Calculated properties

r²SCAN predicts that tetragonal La-Mg-Rh compound LaMg$_{2}$Rh$_{2}$ (P4/mbm) has an unscreened plasma frequency of 3.92 eV, an rms band velocity at the Fermi level of 6.08 ×10⁵ m/s, a ρλ of 20.1 ×10⁻¹⁶ Ω m², an ω$_{p}$,min of 3.49 eV, a largest intraband plasma frequency of 4.68 eV and a ρλ product along the best axis of 14.3 ×10⁻¹⁶ Ω m².

r2SCAN+U gives rhombohedral BaMo$_{2}$(PO$_{4}$)$_{3}$ (R$\bar{3}$c) an unscreened plasma frequency of 0.41 eV, an rms band velocity at the Fermi level of 0.87 ×10⁵ m/s, a ρλ of 267 ×10⁻¹⁶ Ω m², an ω$_{p}$,min of 0.36 eV, a largest intraband plasma frequency of 0.50 eV and a ρλ product along the best axis of 198 ×10⁻¹⁶ Ω m².

r²SCAN gives orthorhombic Lu-Al compound LuAl (Pbcm) an unscreened plasma frequency of 2.55 eV, an rms band velocity at the Fermi level of 2.71 ×10⁵ m/s, a ρλ of 23.2 ×10⁻¹⁶ Ω m², an ω$_{p}$,min of 2.16 eV, a largest intraband plasma frequency of 3.14 eV and a ρλ product along the best axis of 16.2 ×10⁻¹⁶ Ω m².

r²SCAN gives tetragonal Hf-Zr-Co compound HfZr$_{2}$Co$_{2}$ (P4/mbm) an unscreened plasma frequency of 2.63 eV, an rms band velocity at the Fermi level of 1.98 ×10⁵ m/s, a ρλ of 15.3 ×10⁻¹⁶ Ω m², an ω$_{p}$,min of 2.06 eV, a largest intraband plasma frequency of 3.51 eV and a ρλ product along the best axis of 8.86 ×10⁻¹⁶ Ω m².

r²SCAN gives trigonal Co-Ga compound Co$_{2}$Ga$_{3}$ (P$\bar{3}$m1) an unscreened plasma frequency of 4.74 eV, an rms band velocity at the Fermi level of 4.30 ×10⁵ m/s, a ρλ of 11.0 ×10⁻¹⁶ Ω m², an ω$_{p}$,min of 4.08 eV, a largest intraband plasma frequency of 5.03 eV and a ρλ product along the best axis of 9.61 ×10⁻¹⁶ Ω m².

r²SCAN predicts that orthorhombic Sc-Mg-Ag compound ScMg$_{3}$Ag (Pnma) has an unscreened plasma frequency of 3.40 eV, an rms band velocity at the Fermi level of 3.95 ×10⁵ m/s, a ρλ of 18.3 ×10⁻¹⁶ Ω m², an ω$_{p}$,min of 3.10 eV, a largest intraband plasma frequency of 3.93 eV and a ρλ product along the best axis of 14.1 ×10⁻¹⁶ Ω m².

r²SCAN predicts that orthorhombic Zr$_{4}$SiC$_{2}$ (Cmcm) has an unscreened plasma frequency of 3.19 eV, an rms band velocity at the Fermi level of 3.74 ×10⁵ m/s, a ρλ of 19.1 ×10⁻¹⁶ Ω m², an ω$_{p}$,min of 2.76 eV, a largest intraband plasma frequency of 3.73 eV and a ρλ product along the best axis of 14.2 ×10⁻¹⁶ Ω m².

r²SCAN predicts that Y6TeSe2S3 (C2/m) has an unscreened plasma frequency of 3.21 eV, an rms band velocity at the Fermi level of 5.47 ×10⁵ m/s, a ρλ of 28.1 ×10⁻¹⁶ Ω m², an ω$_{p}$,min of 1.93 eV, a largest intraband plasma frequency of 3.73 eV and a ρλ product along the best axis of 21.3 ×10⁻¹⁶ Ω m².

r²SCAN gives monoclinic TlSr(CO$_{3}$)$_{2}$ (C2/c) an unscreened plasma frequency of 1.32 eV, an rms band velocity at the Fermi level of 2.89 ×10⁵ m/s, a ρλ of 85.0 ×10⁻¹⁶ Ω m², an ω$_{p}$,min of 0.87 eV, a largest intraband plasma frequency of 1.85 eV and a ρλ product along the best axis of 49.1 ×10⁻¹⁶ Ω m².

r²SCAN gives monoclinic Mg-Au-Zn compound Mg$_{2}$Au$_{4}$Zn$_{3}$ (C2/m) an unscreened plasma frequency of 7.52 eV, an rms band velocity at the Fermi level of 11.8 ×10⁵ m/s, a ρλ of 10.6 ×10⁻¹⁶ Ω m², an ω$_{p}$,min of 7.28 eV, a largest intraband plasma frequency of 7.79 eV and a ρλ product along the best axis of 9.72 ×10⁻¹⁶ Ω m².

r2SCAN+rVV10 predicts that rhombohedral Ag$_{6}$PaCl$_{12}$ (silver protactinium chloride) (R$\bar{3}$) has an unscreened plasma frequency of 0.97 eV, an rms band velocity at the Fermi level of 1.29 ×10⁵ m/s, a ρλ of 75.3 ×10⁻¹⁶ Ω m², an ω$_{p}$,min of 0.24 eV, a largest intraband plasma frequency of 1.18 eV and a ρλ product along the best axis of 52.0 ×10⁻¹⁶ Ω m².

r²SCAN predicts that W2Co21B6 (Fm-3m) has an unscreened plasma frequency of 2.44 eV, an rms band velocity at the Fermi level of 1.69 ×10⁵ m/s, a ρλ of 18.5 ×10⁻¹⁶ Ω m² and a transport spin polarization P$_{t}$ of 57 %.

r2SCAN+rVV10 gives monoclinic ThPo$_{2}$Cl$_{2}$ (C2/m) an unscreened plasma frequency of 3.62 eV, an rms band velocity at the Fermi level of 8.92 ×10⁵ m/s, a ρλ of 38.0 ×10⁻¹⁶ Ω m², an ω$_{p}$,min of 0.13 eV, a largest intraband plasma frequency of 5.55 eV and a ρλ product along the best axis of 19.5 ×10⁻¹⁶ Ω m².

r²SCAN predicts that MgZn2-type Na$_{2}$Ba has an unscreened plasma frequency of 2.15 eV, an rms band velocity at the Fermi level of 3.49 ×10⁵ m/s, a ρλ of 39.9 ×10⁻¹⁶ Ω m², an ω$_{p}$,min of 1.64 eV, a largest intraband plasma frequency of 2.36 eV and a ρλ product along the best axis of 34.1 ×10⁻¹⁶ Ω m².

r²SCAN gives V6WMn2 (C2/m) an unscreened plasma frequency of 4.94 eV, an rms band velocity at the Fermi level of 4.01 ×10⁵ m/s, a ρλ of 8.90 ×10⁻¹⁶ Ω m², an ω$_{p}$,min of 4.34 eV, a largest intraband plasma frequency of 5.77 eV and a ρλ product along the best axis of 6.51 ×10⁻¹⁶ Ω m².

r²SCAN gives Y3NiSn3 (C2/m) an unscreened plasma frequency of 2.32 eV, an rms band velocity at the Fermi level of 3.21 ×10⁵ m/s, a ρλ of 31.0 ×10⁻¹⁶ Ω m², an ω$_{p}$,min of 2.06 eV, a largest intraband plasma frequency of 2.55 eV and a ρλ product along the best axis of 25.1 ×10⁻¹⁶ Ω m².

r²SCAN gives monoclinic PtSnSb (platinum tin antimonide) (P2/m) an unscreened plasma frequency of 4.84 eV, an rms band velocity at the Fermi level of 6.83 ×10⁵ m/s, a ρλ of 15.6 ×10⁻¹⁶ Ω m², an ω$_{p}$,min of 4.24 eV, a largest intraband plasma frequency of 5.47 eV and a ρλ product along the best axis of 13.0 ×10⁻¹⁶ Ω m².

r²SCAN gives hexagonal Ta$_{2}$Co$_{3}$P (tantalum cobalt phosphide) (P6$_{3}$/mmc) an unscreened plasma frequency of 2.99 eV, an rms band velocity at the Fermi level of 2.44 ×10⁵ m/s, a ρλ of 14.6 ×10⁻¹⁶ Ω m², an ω$_{p}$,min of 2.43 eV, a largest intraband plasma frequency of 3.88 eV and a ρλ product along the best axis of 9.58 ×10⁻¹⁶ Ω m².

r²SCAN gives monoclinic Mg-Ag-Sn compound MgAg$_{4}$Sn (C2/m) an unscreened plasma frequency of 6.37 eV, an rms band velocity at the Fermi level of 10.8 ×10⁵ m/s, a ρλ of 13.7 ×10⁻¹⁶ Ω m², an ω$_{p}$,min of 5.93 eV, a largest intraband plasma frequency of 6.71 eV and a ρλ product along the best axis of 12.8 ×10⁻¹⁶ Ω m².

r²SCAN predicts that monoclinic Sc$_{6}$GeSb$_{2}$Te$_{3}$ (C2/m) has an unscreened plasma frequency of 3.32 eV, an rms band velocity at the Fermi level of 5.12 ×10⁵ m/s, a ρλ of 23.6 ×10⁻¹⁶ Ω m², an ω$_{p}$,min of 3.03 eV, a largest intraband plasma frequency of 3.58 eV and a ρλ product along the best axis of 21.4 ×10⁻¹⁶ Ω m².

r²SCAN predicts that Tl5Cu14Se10 (C2/m) has an unscreened plasma frequency of 1.16 eV, an rms band velocity at the Fermi level of 1.88 ×10⁵ m/s, a ρλ of 74.3 ×10⁻¹⁶ Ω m², an ω$_{p}$,min of 0.54 eV, a largest intraband plasma frequency of 1.73 eV and a ρλ product along the best axis of 36.5 ×10⁻¹⁶ Ω m².

r²SCAN gives orthorhombic YHf$_{2}$Cu$_{4}$Si$_{4}$ (yttrium hafnium copper silicide) (Immm) an unscreened plasma frequency of 3.26 eV, an rms band velocity at the Fermi level of 4.02 ×10⁵ m/s, a ρλ of 20.9 ×10⁻¹⁶ Ω m², an ω$_{p}$,min of 2.64 eV, a largest intraband plasma frequency of 3.67 eV and a ρλ product along the best axis of 15.8 ×10⁻¹⁶ Ω m².

r²SCAN predicts that Y3In11 (Immm) has an unscreened plasma frequency of 4.16 eV, an rms band velocity at the Fermi level of 6.23 ×10⁵ m/s, a ρλ of 19.3 ×10⁻¹⁶ Ω m², an ω$_{p}$,min of 3.86 eV, a largest intraband plasma frequency of 4.58 eV and a ρλ product along the best axis of 16.6 ×10⁻¹⁶ Ω m².

r²SCAN gives orthorhombic Mg-Pd compound Mg$_{3}$Pd$_{13}$ (Amm2) an unscreened plasma frequency of 4.15 eV, an rms band velocity at the Fermi level of 3.38 ×10⁵ m/s, a ρλ of 11.4 ×10⁻¹⁶ Ω m², an ω$_{p}$,min of 3.98 eV, a largest intraband plasma frequency of 4.29 eV and a ρλ product along the best axis of 10.6 ×10⁻¹⁶ Ω m².

r²SCAN predicts that tetragonal Ca-Zr-Zn compound CaZrZn$_{2}$ (P4/mmm) has an unscreened plasma frequency of 3.76 eV, an rms band velocity at the Fermi level of 5.33 ×10⁵ m/s, a ρλ of 18.8 ×10⁻¹⁶ Ω m², an ω$_{p}$,min of 2.35 eV, a largest intraband plasma frequency of 4.30 eV and a ρλ product along the best axis of 14.7 ×10⁻¹⁶ Ω m².

r²SCAN predicts that tetragonal CoPdAs (cobalt palladium arsenide) (P4/nmm) has an unscreened plasma frequency of 2.80 eV, an rms band velocity at the Fermi level of 4.77 ×10⁵ m/s, a ρλ of 31.4 ×10⁻¹⁶ Ω m², an ω$_{p}$,min of 2.37 eV, a largest intraband plasma frequency of 2.99 eV and a ρλ product along the best axis of 27.4 ×10⁻¹⁶ Ω m².

r²SCAN predicts that hexagonal ScCo$_{3}$GeC (P6/mmm) has an unscreened plasma frequency of 2.75 eV, an rms band velocity at the Fermi level of 3.71 ×10⁵ m/s, a ρλ of 24.8 ×10⁻¹⁶ Ω m², an ω$_{p}$,min of 2.10 eV, a largest intraband plasma frequency of 3.73 eV and a ρλ product along the best axis of 14.5 ×10⁻¹⁶ Ω m².

r²SCAN predicts that tetragonal Sc$_{2}$IrAuC (scandium iridium gold carbide) (P4/mmm) has an unscreened plasma frequency of 4.00 eV, an rms band velocity at the Fermi level of 6.20 ×10⁵ m/s, a ρλ of 20.7 ×10⁻¹⁶ Ω m², an ω$_{p}$,min of 3.58 eV, a largest intraband plasma frequency of 4.20 eV and a ρλ product along the best axis of 19.5 ×10⁻¹⁶ Ω m².

r²SCAN predicts that orthorhombic Nb-Ru-Ir compound Nb$_{3}$RuIr$_{2}$ (Cmmm) has an unscreened plasma frequency of 7.04 eV, an rms band velocity at the Fermi level of 5.99 ×10⁵ m/s, a ρλ of 6.39 ×10⁻¹⁶ Ω m², an ω$_{p}$,min of 6.82 eV, a largest intraband plasma frequency of 7.42 eV and a ρλ product along the best axis of 5.68 ×10⁻¹⁶ Ω m².

r²SCAN predicts that tetragonal YNiC (yttrium nickel carbide) (P4$_{2}$/mmc) has an unscreened plasma frequency of 3.65 eV, an rms band velocity at the Fermi level of 4.61 ×10⁵ m/s, a ρλ of 17.9 ×10⁻¹⁶ Ω m², an ω$_{p}$,min of 1.11 eV, a largest intraband plasma frequency of 4.40 eV and a ρλ product along the best axis of 12.4 ×10⁻¹⁶ Ω m².

r²SCAN gives tetragonal La$_{2}$Cu$_{4}$InGe$_{3}$ (lanthanum copper indium germanide) (P$\bar{4}$m2) an unscreened plasma frequency of 4.51 eV, an rms band velocity at the Fermi level of 6.40 ×10⁵ m/s, a ρλ of 16.3 ×10⁻¹⁶ Ω m², an ω$_{p}$,min of 3.39 eV, a largest intraband plasma frequency of 4.98 eV and a ρλ product along the best axis of 13.6 ×10⁻¹⁶ Ω m².

r²SCAN gives Sc4Pt2Au (R-3m) an unscreened plasma frequency of 3.16 eV, an rms band velocity at the Fermi level of 3.33 ×10⁵ m/s, a ρλ of 17.6 ×10⁻¹⁶ Ω m², an ω$_{p}$,min of 3.09 eV, a largest intraband plasma frequency of 3.29 eV and a ρλ product along the best axis of 15.2 ×10⁻¹⁶ Ω m².